Simulation summary

1. ScSbSe₂S [Pm]: HSE06+D3 mean Se–neighbor distance (3 nearest neighbors) 2.690 Å, mean S–neighbor distance (3 nearest neighbors) 2.610 Å
2. Ga₄SeS₃ [Cm]: r²SCAN+D3(BJ) mean Se–neighbor distance (3 nearest neighbors) 2.429 Å, mean S–neighbor distance (3 nearest neighbors) 2.335 Å
3. MoZrTi₂Se₆S₂ [C2]: r²SCAN+rVV10 mean Se–neighbor distance (3 nearest neighbors) 2.588 Å, mean S–neighbor distance (3 nearest neighbors) 2.475 Å
4. Ti₂HfTe₂Se₄ [C2/c]: r²SCAN+D3(BJ) mean Se–neighbor distance (3 nearest neighbors) 2.590 Å, mean Te–neighbor distance (3 nearest neighbors) 2.804 Å
5. Sc₅RbSe₈ [C2/m]: r2SCAN meta-GGA mean Se–neighbor distance (3 nearest neighbors) 2.699 Å
6. In₄Sb₄Se₃S [Cm]: HSE06+D3 mean Se–neighbor distance (3 nearest neighbors) 2.641 Å, mean S–neighbor distance (3 nearest neighbors) 2.531 Å
7. Mo₄S₆TeSe [P1]: HSE06+D3 mean Se–neighbor distance (3 nearest neighbors) 2.508 Å
8. TiPt3S3TeSe4 [Cm]: r²SCAN+D3(BJ) mean Se–neighbor distance (3 nearest neighbors) 2.563 Å, mean Te–neighbor distance (3 nearest neighbors) 2.628 Å
9. Ta₂PtTe₃Se₃ [Cm]: r²SCAN+rVV10 mean Se–neighbor distance (3 nearest neighbors) 2.598 Å, mean Te–neighbor distance (3 nearest neighbors) 2.789 Å
10. MnTi₂SeS₅ [Cm]: r²SCAN+rVV10 mean Se–neighbor distance (3 nearest neighbors) 2.507 Å, mean S–neighbor distance (3 nearest neighbors) 2.399 Å
11. Sn₂TiS₂TeSe₃ [Cm]: r²SCAN+D3(BJ) mean Se–neighbor distance (3 nearest neighbors) 2.637 Å, mean Te–neighbor distance (3 nearest neighbors) 2.881 Å
12. ZrHfSeSTe₂ [C2/m]: r²SCAN+D3(BJ) mean Se–neighbor distance (3 nearest neighbors) 2.708 Å, mean S–neighbor distance (3 nearest neighbors) 2.596 Å
13. Pt₃TiS₃Te₃Se₂ [Cm]: r²SCAN+D3(BJ) mean Se–neighbor distance (3 nearest neighbors) 2.588 Å, mean Te–neighbor distance (3 nearest neighbors) 2.691 Å
14. Hf₆P₃Se₄S₂ [C2/m]: r²SCAN+D3(BJ) mean Se–neighbor distance (3 nearest neighbors) 2.656 Å, mean S–neighbor distance (3 nearest neighbors) 2.530 Å
15. Hf₂Te₃Se [Pm]: r²SCAN+D3(BJ) mean Se–neighbor distance (3 nearest neighbors) 2.663 Å, mean Te–neighbor distance (3 nearest neighbors) 2.878 Å
16. Sn₂Ge₈S₂TeSe₇ [Pm]: GGA-PBEsol mean Se–neighbor distance (3 nearest neighbors) 2.678 Å, mean Te–neighbor distance (3 nearest neighbors) 2.807 Å
17. RaLi₂GeTe₃Se [Cm]: HSE06 hybrid DFT mean Se–neighbor distance (3 nearest neighbors) 2.562 Å, mean Te–neighbor distance (3 nearest neighbors) 2.779 Å
18. Mo₄SeS₂Te₅ [Cm]: r²SCAN+rVV10 mean Se–neighbor distance (3 nearest neighbors) 2.563 Å
19. SnSb₂TeSe₃ [P1]: r²SCAN+rVV10 mean Se–neighbor distance (3 nearest neighbors) 2.912 Å
20. Hf₆P₃SeS₅ [Cm]: r²SCAN+D3(BJ) mean Se–neighbor distance (3 nearest neighbors) 2.651 Å, mean S–neighbor distance (3 nearest neighbors) 2.532 Å
21. Ge₃Se₂S [Amm2]: r²SCAN+rVV10 mean Se–neighbor distance (3 nearest neighbors) 2.589 Å
22. Cu₃SeSCl₂ [C2]: r2SCAN meta-GGA mean Se–neighbor distance (3 nearest neighbors) 2.288 Å, mean S–neighbor distance (3 nearest neighbors) 2.153 Å